Task: estimate the r2SCAN + a Boltzmann size-effect model result for B2 LuPd (averaged over orientations, single crystal with fully diffuse surfaces) (remark: not checked against measurements; its bulk resistivity comes from a calculation that missed its lab check).
Answer: square-wire resistivity at 295 K (5 nm wide) 25.2 μΩ cm, square-wire resistivity at 295 K (10 nm wide) 16.2 μΩ cm, square-wire resistivity at 295 K (20 nm wide) 11.8 μΩ cm and square-wire resistivity at 295 K (50 nm wide) 9.23 μΩ cm

Task: estimate the r2SCAN result for an O atom (bonded to 2 Ga and 1 Zn; 2.76 Å from the defect) at interstitial H (charge -1; as a hydroxyl; nearest metals Ga at 2.3 Å, Ga at 2.4 Å, Ga at 3.0 Å, Ga at 3.0 Å and Ga at 3.1 Å) in a-InGaZnO4 at a low density of 5.53 g/cm³ (remark: not checked against measurements; a learned potential made the glass; metals trap two of the electrons, and in HSE06 such forms are almost never as stable as charge +1; includes a lasting rearrangement of the glass; without the cell's charged background, about 0.2 eV higher per unit of positive charge; with the core hole its sign may differ).
Answer: initial-state O 1s binding-energy shift (relative to its element's mean in the defect-free film) -0.07 eV and initial-state O 1s binding-energy shift (relative to the same atom without the defect) 0.29 eV

Task: estimate the ωB97M-V//ωB97X-D3(BJ) result for the gas-phase proton-transfer reaction ZnCl2 + HI → ZnClI + HCl.
Answer: reaction enthalpy at 298 K -22.8 kJ/mol, Gibbs energy of reaction at 100 °C and 1 bar -24.0 kJ/mol, Gibbs energy of reaction at 200 °C and 1 bar -24.2 kJ/mol, Gibbs energy of reaction at 300 °C and 1 bar -24.4 kJ/mol and Gibbs energy of reaction at 400 °C and 1 bar -24.5 kJ/mol

Task: estimate the r2SCAN result for Ga2 Mg1 (Pbam) (r2SCAN structure, axes c < a < b).
Answer: mean Fermi velocity 8.44 ×10⁵ m/s

Task: estimate the r2SCAN+rVV10 result for initially unpassivated tungsten (110) surface with oxygen adsorbed to an areal density of 7.1 atoms/nm² (0.85 nm² cell).
Answer: mean Bader charge (added O bonded to 3 W) -1.14 e and mean O-W bond length (added O bonded to 3 W) 2.050 Å

Q: What does r2SCAN+rVV10 give for the antipolar Pbca phase of ZrO2 with Ba substituted on 3.12% of the cation sites and 1.56% of the O sites vacant for charge compensation (clamped to the polar phase's (111) plane at -3% biaxial strain, in its own lowest orientation, one quasi-random Zr31BaO63 cell) (remark: not checked against measurements)?
A: The shortest edge of the pseudocubic cell is 4.992 Å, the middle edge of the pseudocubic cell is 5.069 Å and the longest edge of the pseudocubic cell is 5.222 Å.

Task: estimate the PBEsol result for the band of the bend of OH bonded to Si (mixed with the motion of the slab's own bonds; Si-O stretch of OH bonded to Si; the 3rd highest in wavenumber of 4 such; one mode per cell) at the reacting site before the step O-H* + SiMe2(NMe2)2 → O-SiMe(NMe2)2* + CH4 on amorphous SiO2 with a surface OH density of 4.1 nm⁻² (1.5 nm² cell) (remark: such values missed their lab check in r2SCAN+rVV10; one small patch, and a learned potential made the glass; less sure, as it couples to atoms that were held).
Answer: harmonic wavenumber 853 cm-1

Q: What does rev-vdW-DF2 give for an ordered monolayer of the phosphonic acid C6H6F9O3P (R-PO(OH)2 → RPO3H* + H*, R = 1H,1H,2H,2H-perfluorohexyl, H* on a surface anion) on clean alpha-Al2O3 (0001) (remark: this kind of calculation missed its lab check; at one density or more, protons moved, so the layer isn't quite the equation's product; at one density or more, includes a rearrangement of the surface)?
A: The packing density with the lowest energy per molecule (out of 2.04, 2.56 and 3.41) is 2.56 molecules/nm².

Q: What does HSE06 give for La on Hf's site in a stack of amorphous HfO2 and amorphous SiO2 between TiN(001) electrodes with 1.7 more O per nm² (11.2 Å from the electrode's outer plane at interface 2 (with the amorphous SiO2) and 0.3 Å from the boundary between the oxides, in the amorphous HfO2, at a site bonded to 6 O, 8.6×10¹³ per cm²) (remark: one site in one model; the charge is unsure)?
A: The charge state at the electrode's Fermi level is -1 e.

Q: What does LAK on r2SCAN geometries give for an O atom (neighbours Zn at 1.95 Å (which has 4 O), In at 2.11 Å (5 O), In at 2.15 Å (5 O), In at 2.22 Å (6 O); 3.22 Å from the defect) at an O vacancy (charge +1; the missing O was bonded to 2 In, 1 Ga and 1 Zn; nearest metals In at 1.9 Å, Zn at 2.2 Å, In at 2.4 Å, Ga at 2.6 Å and Ga at 3.7 Å) in amorphous In-Ga-Zn oxide (In:Ga:Zn = 2:3:1) (remark: a learned potential made the glass; it may ionize in a larger cell; this form is never the stable one in HSE06)?
A: The net s spin on the atom (in its PAW sphere) is 0.006 electrons and the net p spin on the atom (in its PAW sphere) is 0.045 electrons.

Q: What does r2SCAN-D4//ωB97X-D3(BJ) give for the gas-phase dissociation InMe3(PMe3) → InMe2(PMe3) + CH3 (remark: not checked against measurements)?
A: The bond dissociation energy at 0 K is 2.50 eV.

Q: What does transition-state theory on RPBE with r2SCAN+rVV10's prefactor give for Ir adatom on Ir(111), 3% biaxial tension (remark: not checked against measurements)?
A: The rate per path of hopping in the easiest direction (25 °C) is 9.1 s⁻¹, the rate per path of hopping in the easiest direction (100 °C) is 1900 s⁻¹, the rate per path of hopping in the easiest direction (250 °C) is 860000 s⁻¹ and the rate per path of hopping in the easiest direction (400 °C) is 2.5e+07 s⁻¹.